According to r2SCAN+rVV10, the (021) surface of Ba3Ir [Cmcm] has an E_surf of 0.3 J/m^2.

At the DFT-r2SCAN level, the (110) surface of MgCdZnAs2 [I41/acd] shows an E_surf of 0.6 J/m^2.

At the DFT-r2SCAN level, the O3Rb2Sn2(0001) surface [R-3m, #166] shows an E_surf of 0.2 J/m^2.

According to DFT-r2SCAN, the spinel In2O4Zn(100) surface (remark: may be polar) has an E_surf of 1.5 J/m^2.

According to r2SCAN+rVV10, the IrSiTa(311) surface [F-43m, #216] (remark: may be polar) has an E_surf of 3.2 J/m^2.

At the DFT-r2SCAN level, the Al2HgP4Sn(110) surface [I-4, #82] (remark: may be polar) shows an E_surf of 0.9 J/m^2.

At the DFT-r2SCAN level, the AlAsGe2Si2(11-22) surface [P3m1, #156] (remark: may be polar) shows an E_surf of 1.2 J/m^2.

According to DFT-r2SCAN, the Br5SiY(10-4) surface [P21/m, #11] has an E_surf of 0.0 J/m^2.

At the DFT-r2SCAN level, the GaLiPd(10-10) surface [P-3m1, #164] shows an E_surf of 1.0 J/m^2.

At the DFT-r2SCAN level, the Be2CoNi(116) surface [I4/mmm, #139] (no spin) shows an E_surf of 3.2 J/m^2.

According to r2SCAN+rVV10, the (100) surface of KLaP2Se6 [P21/c] has an E_surf of 0.2 J/m^2.

At the r2SCAN+rVV10 level, the As2Ba4Pd(11-1) surface [Cc, #9] (remark: may be polar) shows an E_surf of 0.7 J/m^2.

At the r2SCAN+rVV10 level, the AsN2Na(110) surface [I-42d, #122] shows an E_surf of 1.6 J/m^2.

According to DFT-PBEsol, the Ru2ScTi(001) surface [P4/mmm, #123] has an E_surf of 2.6 J/m^2.

At the r2SCAN+rVV10 level, the (100) surface of AgI [F-43m] shows an E_surf of 0.2 J/m^2.

According to DFT-PBEsol, the Hf2O(11-21) surface [P-31m, #162] has an E_surf of 1.9 J/m^2.

At the r2SCAN+rVV10 level, the AlCa2GeO6(100) surface [Fm-3m, #225] shows an E_surf of 1.5 J/m^2.

At the DFT-r2SCAN level, the Ba4Ge2LiN5O(01-1) surface [P1, #1] shows an E_surf of 0.6 J/m^2.

According to DFT-r2SCAN, the GdLu3O6(11-20) surface [R3, #146] has an E_surf of 1.6 J/m^2.

At the r2SCAN+rVV10 level, the NbSe3Tl(010) surface [P21/c, #14] shows an E_surf of 0.3 J/m^2.

According to DFT-r2SCAN, the AsPPt(100) surface [P213, #198] has an E_surf of 1.4 J/m^2.

At the DFT-PBEsol level, the Au2O8Pd5(110) surface [P21/c, #14] shows an E_surf of 1.0 J/m^2.

According to r2SCAN+rVV10, the ordered Ag3Sn1.5Ge2Si1.5P6(21-31) surface [R3, #146] has an E_surf of 1.1 J/m^2.

At the DFT-r2SCAN level, the (31-42) surface of ternary skutterudite Ge3Ir2Se3 [R-3] shows an E_surf of 1.2 J/m^2.

At the DFT-r2SCAN level, the O4PtSn(100) surface [P-421m, #113] shows an E_surf of 1.8 J/m^2.

According to DFT-r2SCAN, the (100) surface of BaSr3Sc2Ta2O12 [Pn-3] has an E_surf of 1.3 J/m^2.

According to DFT-r2SCAN, the HfMoNb4Ti2(10-17) surface [R3m, #160] has an E_surf of 2.2 J/m^2.

According to DFT-r2SCAN, the ordered Ca3Al2Sb3.75As0.25(001) surface [Pm, #6] (remark: may be polar) has an E_surf of 0.6 J/m^2.

At the DFT-r2SCAN level, the Mn2Si3(001) surface [P-4c2, #116] shows an E_surf of 1.3 J/m^2.

At the DFT-r2SCAN level, the CLiO2Ti2(0001) surface [P-3m1, #164] shows an E_surf of 1.0 J/m^2.

At the DFT-r2SCAN level, the (101) surface of HfZrAu6 [Pmm2] shows an E_surf of 1.3 J/m^2.

At the DFT-r2SCAN level, the ordered ZnTe0.125Se0.875(100) surface [F-43m, #216] shows an E_surf of 0.6 J/m^2.